Computed values

We ran PET-OMAD-S (machine-learned potential) on chalcopyrite AlCuS<sub>2</sub> (space group I-42d, No. 122) (biaxial ε<sub>∥</sub> = +1.5%, (110) plane) and found that its wavenumber of the lowest-lying optical phonon at the Brillouin zone centre (negative if imaginary) is 77.94 cm-1.